With DFT (LDA), we obtain for a slab cut parallel to the (110) plane of Ge1 Si1 W1 (roughly 9 Å in thickness, outermost Ge sites occupied by Ta) (remark: doubtful: the k-mesh, or the interpolation on it, may be too coarse) a density of states within about 0.2 eV of the Fermi energy of 0.618 states/eV per atom. Calculations on ZrSnO4 (I41/amd) with PBE0@PBE yield a computed minimum direct band gap of 4.901 eV.